First-principles data

According to DFT-HSE06, Ge₂SO₃ (Cm, #8) (remark: doubtful: it includes the strain energy of another functional's geometry) has an energy of mixing from GeS2 and GeO2 in the P63mc structure of 122.8 meV/atom.